Calculations on CdZnS2 (No. 156) (-1.5% (0001) biaxial strain) with DFT (LDA) yield a ΔE vs. the undeformed cell of 3.828 meV/atom and a half-trace of the in-plane stress tensor (compression negative) of -1.886 GPa. With DFT (r2SCAN), we obtain for Si3Sn (P-4m2) (-1.6% biaxial strain in the (001) plane) a ΔE vs. the undeformed cell of 5.506 meV/atom and a half-trace of the in-plane stress tensor (compression negative) of -2.405 GPa. With PET-OMAD-S (machine-learned potential), we obtain for Si6C5Ge (No. 8) (+0.5% (001) biaxial strain) a ΔE vs. the undeformed cell of 0.829 meV/atom and a half-trace of the in-plane stress tensor (compression negative) of 2.206 GPa. Calculations on Ti3Nb2C2N3 (No. 44) (-2.25% (001) biaxial strain) with MACE-MPA-0 (machine-learned potential) yield a ΔE vs. the undeformed cell of 19.66 meV/atom and a half-trace of the in-plane stress tensor (compression negative) of -14.08 GPa. Calculations on cuprite Cu2O (+1.2% (111) biaxial strain) with DFT (PBEsol) yield a ΔE vs. the undeformed cell of 0.207 meV/atom and a half-trace of the in-plane stress tensor (compression negative) of 0.271 GPa. With PET-MAD-S 1.6+D3(BJ) (machine-learned potential), we obtain for BiSbSeTe2 (Cm) (-0.8% uniaxial strain along [100]) a ΔE vs. the undeformed cell of 0.158 meV/atom and a uniaxial normal stress (compression negative) of -0.204 GPa. Calculations on TiSiO4 (Cmmm) (-0.75% biaxial strain in the (001) plane) with DFT (PBEsol) yield a ΔE vs. the undeformed cell of 1.674 meV/atom and a half-trace of the in-plane stress tensor (compression negative) of -3.532 GPa. Calculations on RbKCa2F6 (No. 225) (+3% [001] uniaxial strain, lateral dimensions fixed) with DFT (PBE) yield a ΔE vs. the undeformed cell of 4.419 meV/atom and a uniaxial normal stress (compression negative) of 2.621 GPa. With PET-MAD-S 1.6 (machine-learned potential), we obtain for Sc2Zn2CP2 (No. 187) ((0001) plane strained biaxially by -3.6%, remaining dimensions unchanged) a ΔE vs. the undeformed cell of 35.16 meV/atom and a half-trace of the in-plane stress tensor (compression negative) of -10.06 GPa. Calculations on TaNbP2 (No. 25) (-1% (010) biaxial strain) with MACE-MPA-0 (machine-learned potential) yield a ΔE vs. the undeformed cell of 3.744 meV/atom and a half-trace of the in-plane stress tensor (compression negative) of -3.939 GPa. Calculations on SnGe9 (No. 44) (+2.25% [100] uniaxial strain, lateral dimensions fixed) with CHGNet 0.3.0 (machine-learned potential) yield a ΔE vs. the undeformed cell of 2.010 meV/atom and a uniaxial normal stress (compression negative) of 1.094 GPa. Calculations on TiSnS4 (P-3m1) (+1.6% biaxial strain in the (0001) plane, other dimensions held) with DFT (LDA) yield a ΔE vs. the undeformed cell of 5.778 meV/atom and a half-trace of the in-plane stress tensor (compression negative) of 2.879 GPa. With PET-OMAD-S (machine-learned potential), we obtain for SrIn2 (No. 194) (uniaxially strained by -1% along [1-100]) a ΔE vs. the undeformed cell of 0.512 meV/atom and a uniaxial normal stress (compression negative) of -0.587 GPa. With PET-MAD-S 1.6 (machine-learned potential), we obtain for GeSi3 (P2/m) (+2.4% biaxial strain in the (001) plane, other dimensions held) a ΔE vs. the undeformed cell of 14.83 meV/atom and a half-trace of the in-plane stress tensor (compression negative) of 4.512 GPa. Calculations on ScInY2O6 (No. 146) (-3% (10-10) biaxial strain) with PET-OMat-S (machine-learned potential) yield a ΔE vs. the undeformed cell of 15.91 meV/atom and a half-trace of the in-plane stress tensor (compression negative) of -6.332 GPa. With DFT (PBE), we obtain for 4H-SiC (P63mc) (+3% biaxial strain in the (0001) plane) a ΔE vs. the undeformed cell of 31.78 meV/atom and a half-trace of the in-plane stress tensor (compression negative) of 15.30 GPa. Calculations on Na9Ga4 (No. 63) (-1.5% (001) biaxial strain) with PET-OMat-S (machine-learned potential) yield a ΔE vs. the undeformed cell of 1.576 meV/atom and a half-trace of the in-plane stress tensor (compression negative) of -0.642 GPa. Calculations on LiBaBi (P-62m) (+2% uniaxial strain along [0001]) with PBE+D3(BJ) yield a ΔE vs. the undeformed cell of 1.828 meV/atom and a uniaxial normal stress (compression negative) of 0.932 GPa. Calculations on SnSi5Ge6 (No. 156) (+1.5% (0001) biaxial strain) with SevenNet-l3i5 (machine-learned potential) yield a ΔE vs. the undeformed cell of 4.276 meV/atom and a half-trace of the in-plane stress tensor (compression negative) of 1.916 GPa. Calculations on WTi3Si4 (Pmm2) (-0.5% uniaxial strain along [001]) with PET-MAD-S 1.6 (machine-learned potential) yield a ΔE vs. the undeformed cell of 0.262 meV/atom and a uniaxial normal stress (compression negative) of -0.604 GPa. With DFT (PBEsol), we obtain for W7Nb (No. 115) (+1.6% [100] uniaxial strain, lateral dimensions fixed) a ΔE vs. the undeformed cell of 6.485 meV/atom and a uniaxial normal stress (compression negative) of 9.031 GPa. Calculations on beta-Si3N4 (P63/m) (-0.75% biaxial strain in the (0001) plane) with PET-MAD-S 1.6 (machine-learned potential) yield a ΔE vs. the undeformed cell of 1.986 meV/atom and a half-trace of the in-plane stress tensor (compression negative) of -4.117 GPa. Calculations on GdScO3 (No. 62) (-1% (001) biaxial strain) with rigid-ion Morse (force field) yield a ΔE vs. the undeformed cell of 2.376 meV/atom and a half-trace of the in-plane stress tensor (compression negative) of -3.050 GPa. Calculations on cubic perovskite CsPbF3 (uniaxially strained by -0.5% along [111]) with DFT (PBE) yield a ΔE vs. the undeformed cell of 0.086 meV/atom and a uniaxial normal stress (compression negative) of -0.156 GPa.